Ge on Ga's site with added H near the interface of Al2O3 on cation-terminated In0.5Ga0.5As(001), 3.6 Å into the In0.5Ga0.5As from interface 1, the upper cation-terminated (001) face of In0.5Ga0.5As against Al2O3 by r²SCAN (remark: one site in one model; the passivant doesn't stay bonded at the defect; includes a wider rearrangement of the stack; not checked against measurements) -> E_bind(H) referenced to H interstitial 7.3 Å deep in In0.5Ga0.5As, EF at valence-band maximum of In0.5Ga0.5As, positive for binding 0.23 eV, dissociation energy to interstitial H 7.3 Å inside the In0.5Ga0.5As, Fermi level at the middle of the In0.5Ga0.5As band gap 0.23 eV, binding energy (bound if positive) versus interstitial H at a depth of 7.3 Å in In0.5Ga0.5As, Fermi energy at the CBM of In0.5Ga0.5As 0.23 eV